First-principles data

Crystal; Space group; Case; Theory; Remark; Result
GaN; P6₃mc; (112̄0) IDB*; HSE06 on r2SCAN geometries; not checked against measurements; fault energy per unit area 359 mJ/m²
Ag; Fm3̄m; (111) CTB, under 2% compressive biaxial strain in the plane; RPBE on r2SCAN geometries; not checked against measurements; fault energy per unit area 5.4 mJ/m²
AuCu; P4/mmm; (111) CTB; RPBE on r2SCAN geometries; not checked against measurements; fault energy per unit area 6.5 mJ/m²
C; Fd-3m; coherent twin boundary on (111); r2SCAN meta-GGA; not checked against measurements; "fault energy per unit area 122 mJ/m²; unrelaxed fault energy 149 mJ/m²"
CdS; P6₃mc; four-layer cubic inclusion on (0001), both faces together; LDA on r2SCAN geometries; not checked against measurements; fault energy per unit area 9.3 mJ/m²
Si; Fd3̄m; intrinsic stacking fault (ISF) on (111), under 3% compressive strain along the plane's normal, counting the work against that constant stress; PBEsol on r2SCAN geometries; not checked against measurements; fault energy per unit area 62.3 mJ/m²
TiPt₃; Pm3̄m; SISF on (111), with a shift of 1/3[-1-12]; PBEsol on r2SCAN geometries; the same calculation in r2SCAN missed its lab check; fault energy per unit area -55.1 mJ/m²
AlRh; Pm3̄m; (110) APB, with a shift of 1/2[1-11], after sliding sideways from the ideal structure, under 2% compressive biaxial strain in the plane; r2SCAN meta-GGA; this method missed its lab check; fault energy per unit area 695 mJ/m²